compound & space group & system & theory & remark & result & experimental value \\
\hline
AlTi$_{3}$Ge$_{2}$ & P6$_{3}$/mmc, No. 194 & - & r2SCAN & - & density of states within about 0.4 eV of the Fermi energy 0.494 states/eV per atom & - \\
NiSe & P4/nmm & - & SevenNet-l3i5 (machine-learned potential) & doubtful: it includes the strain energy of another functional's geometry & energy per atom referenced to the R3m structure 69.35 meV per atom & - \\
ScIn2GaO6 & R3 & +1.5% biaxial strain in the (0001) plane & PBE & - & strain along the (0001) plane normal -1.307 % & - \\
GaCu$_{2}$Ag$_{3}$Ni$_{2}$ & Pmmm, No. 47 & - & PET-MAD-S 1.6 (machine-learned potential) & - & atomic volume 13.7 Å³/atom & - \\
MgAgAs-type PtTiGe & - & +1.6% biaxial strain in the (001) plane, other dimensions held & WC & doubtful & electron band mass 0.54 m0 & - \\
Hf2ZrTiO8 & C222 & +1.5% biaxial strain in the (001) plane, other dimensions held & PBE & - & theoretical band-gap energy 2.97 eV & - \\
Si$_{2}$As$_{2}$O & Cmc2$_{1}$, No. 36 & - & PBEsol & - & electron band mass 0.37 m0 & - \\
TaSbO$_{5}$ & I4mm, No. 107 & at 10 GPa & PBE & - & atomic volume 17.3 Å³/atom & - \\
Pb2SiSe4 & P21/c & - & LDA & - & theoretical band-gap energy 1.37 eV & - \\
Ga$_{3}$ScO$_{6}$ & Cm, No. 8 & - & SevenNet-l3i5 (machine-learned potential) & - & atomic volume 11.6 Å³/atom & - \\
Ga$_{2}$TeSe & P-6m2, No. 187 & +1.6% uniaxial strain along [1-100], other dimensions held & PBE+D3(BJ) & - & mean nearest-neighbour distance 2.518 Å; shortest Te–neighbor distance in the first coordination shell 2.647 Å; longest Te–X distance (X = first-shell neighbor) 2.653 Å & - \\
NaTl-type ZnLi & Fd-3m, No. 227 & - & AM05 & - & density of states within about 0.2 eV of the Fermi energy 0.303 states/eV per atom; average electron speed at the Fermi level 10.18 10⁵ m/s & - \\
ScLiS$_{2}$ & R-3m, No. 166 & - & PBEsol & - & ΔH$_{f}$ -1.85 eV atom⁻¹ & - \\
TaWSSe3 & P3m1 & - & PBE+D3(BJ) & - & density of states within about 0.2 eV of the Fermi energy 0.444 states/eV per atom & - \\
NbBiLi$_{2}$O$_{6}$ & R-3, No. 148 & - & LDA & - & hole effective mass (harmonic mean over directions) 2.022 m0 & - \\
Ni & Fm-3m & - & PET-OMat-S (machine-learned potential) & - & bulk modulus B 207 GPa & bulk modulus 186 GPa (300 K) \\
trigonal selenium & - & -1.6% biaxial strain in the (0001) plane & PET-MAD-S 1.6+D3(BJ) (machine-learned potential) & doubtful: it relaxed to a cell whose proportions differ from the given one's by over 8%; without LO-TO splitting & maximum zone-center phonon frequency (no LO-TO splitting) 216 cm⁻¹ & unstrained Se (trigonal, P3121): highest zone-centre phonon 237 cm⁻¹ (A1 Raman) \\
Sr2PbSnO6 & C2/m & - & HSE06@PBE & - & theoretical smallest direct gap 1.812 eV & - \\
SiSn & Cm, No. 8 & - & rSCAN & doubtful: so small a gap may close between the k-points & theoretical band-gap energy 0.03 eV & - \\
Bi$_{3}$SbTe$_{6}$ & - & two-dimensional structure & PBEsol & - & VBM depth below vacuum 5.26 eV & - \\
BaSb$_{2}$ & P6/mmm, No. 191 & - & PET-MAD-S 1.6 (machine-learned potential) & without LO-TO splitting & maximum zone-center phonon frequency (no LO-TO splitting) 103 cm⁻¹ & - \\
W$_{2}$ZnCdO$_{8}$ & P2, No. 3 & -0.8% biaxial strain in the (100) plane & PBEsol & - & a-axis length 4.866 Å; cell parameter along the b axis 5.780 Å; c-axis lattice parameter 4.946 Å; D$_{calc}$ 8.040 g cm⁻³; mean nearest-neighbour distance 1.882 Å; shortest Cd–neighbor distance in the first coordination shell 2.176 Å & - \\
HgPbS$_{2}$ & P3m1, No. 156 & - & rVV10 & - & electron band mass 0.18 m0 & - \\
niobium phosphide & I4$_{1}$md, No. 109 & - & optB88-vdW & - & softest optical mode frequency at q = 0 (negative if unstable) 174.6 cm⁻¹ & - \\